First-principles data

atomic S on the Pt(111) surface (2.1 S atoms/nm², most stable site) was studied in rev-vdW-DF2, where its height of S above the clean surface's top atoms equals 1.57 Å, its distance from S to the nearest Pt equals 2.27 Å and its Bader charge of S equals -0.02 e.

Within rev-vdW-DF2, the S_Ru defect 4.2 Å beneath the Al/Ru-terminated (110) surface of RuAl is found to have a height of S above the clean surface's top atoms of -3.69 Å, a displacement of S from the lattice site of 0.66 Å, a distance from S to the nearest Al of 2.35 Å, a distance from S to the nearest Ru of 2.52 Å, a Bader charge of S of -1.10 e and a largest displacement of a host atom of 0.43 Å.